Simulation summary

Task: estimate the PBEsol result for N at an interstitial site adjacent to a vacant Al site in TiAl₂ (Cmmm) (vacancy at the Al 2b Wyckoff site, a axis shorter than b axis) (remark: not checked against measurements).
Answer: relative formation energy of N (most stable site = 0) under extreme Al-rich conditions, at which a native defect forms at no energy cost 1.61 eV, relative formation energy of N (most stable site = 0) under extreme Ti-rich conditions, at which a native defect forms at no energy cost 0.87 eV and defect formation energy relative to the lowest-energy N site, with chemical potentials halfway between their extremes 1.24 eV